A substitutional chlorine impurity at the oxygen site adjacent to a hydrogen interstitial defect in monoclinic ZrO₂ (charge -1, spin 1/2, on the O site with 3 Zr at a mean 2.09 Å, about C1 symmetry, nucleus: Zr with 6 O at 2.12 to 2.30 Å and 1 Cl at 2.47 Å, with the most spin) was studied in r2SCAN on HSE06 geometries (remark: hardly checked against measurements for such a metal; much of the isotropic part may be the PAW potential's error; the isotropic part is numerically unsure by about 3 MHz; the orbital term is left out, and may be large; the isotropic part lacks core polarization; in a test radical the isotropic part was over 25% off the all-electron value), where its isotropic ⁹¹Zr HFCC equals 62.2 MHz.